DFT results

Task: estimate the DFT (LDA) result for the neutral Zn vacancy (next to 2 Co) in ZrCoZn₄ [Pmma] (24-atom supercell, referenced to the pure elements) (remark: doubtful: it includes the strain energy of another functional's geometry).
Answer: formation energy 1.63 eV

Task: estimate the DFT-HSE06 result for the Cs₄ZnAs₂ (11-20) surface [R-3m] (12.3-Å-thick slab).
Answer: electron affinity 1.59 eV

Task: estimate the DFT-r2SCAN result for Mg2Sc2Cu [I4/mmm].
Answer: formation energy -0.15 eV per atom

Task: estimate the DFT-HSE06 result for Ag at the Sr position in SrCuAs [I4₁md] (1 out of 10).
Answer: substitution energy 3.43 eV

Q: What does DFT (LDA) give for the BaMg₂AuAg (100) surface [I4mm] (4.5-Å-thick slab)?
A: The work function is 2.40 eV.

Task: estimate the DFT-PBEsol result for ScMnFeCoC [Pmmm].
Answer: density 6.830 g/cm³, mean distance to the nearest neighbour 2.060 Å, mean distance from Co to its 2 nearest neighbours 1.905 Å and mean distance from Fe to its 2 nearest neighbours 1.902 Å

Task: estimate the DFT-HSE06 result for the (001) surface of ScPtIn2 [Cmcm] (3.8 Å film).
Answer: work function 3.89 eV

Q: What does DFT-PBEsol give for the TiTaNb₂C₃ (11-20) surface [R3m] (7.8-Å-thick slab)?
A: The surface energy is 3.57 J/m².